Computed values

When gaseous Ir(NH2)2 (name: diamidoiridium) is calculated with binary-encounter-Bethe (BEB) theory on Hartree-Fock orbitals with an ωB97M-V threshold (remark: not checked against measurements; Hartree-Fock's electronic state may differ from DFT's), the electron collisional ionisation rate coefficient in a Maxwellian plasma with kT_e = 2 eV is 5.4e-16 m³/s, the electron collisional ionisation rate coefficient in a Maxwellian plasma with kT_e = 3 eV is 3.5e-15 m³/s, the electron collisional ionisation rate coefficient in a Maxwellian plasma with kT_e = 5 eV is 1.9e-14 m³/s and the electron collisional ionisation rate coefficient in a Maxwellian plasma with kT_e = 10 eV is 8.8e-14 m³/s. We ran GGA-PBEsol on tetragonal (P42/nmc) ZrO2:Ca with Ca at a cation-site fraction of 6.25% and compensating V_O at an O-site fraction of 3.12% (polar-phase (001) in-plane lattice, ε∥ = -2%, this phase in its lowest-energy epitaxial orientation, single quasirandom Zr30Ca2O62 supercell) (remark: not checked against measurements) and found that its calculated band gap (counting any defect levels) is 3.92 eV. We ran r²SCAN on a Ga atom (bonded to 4 O; 3.63 Å from the defect) at interstitial H (charge -1; as H on metal; nearest metals Ga at 1.5 Å, Ga at 2.5 Å, Zn at 2.8 Å, Ga at 3.3 Å and Ga at 3.4 Å) in amorphous InGaZnO4 of low density (5.53 g/cm³) (remark: not checked against measurements; a learned potential made the glass; usually not the lowest form at this charge; includes a lasting rearrangement of the glass; without the cell's charged background, about 0.2 eV higher per unit of positive charge; with the core hole its sign may differ) and found that its initial-state Ga 1s core-level shift (CLS) from the mean Ga binding energy in the defect-free film is 0.18 eV and its Ga 1s binding energy shift without final-state effects, relative to the same atom in the absence of the defect is -0.03 eV. We ran r2SCAN+rVV10 on layered hexagonal phase of Al0.75Sc0.25N with an yttrium cation fraction of 8.33%, constrained to stay flat (in-plane lattice fixed to that of wurtzite (0001) at -1% biaxial strain, one Al32Sc12Y4N48 special quasirandom structure) (remark: not checked against measurements) and found that its a-axis lattice constant is 3.251 angstrom and its c-axis lattice parameter is 4.623 angstrom.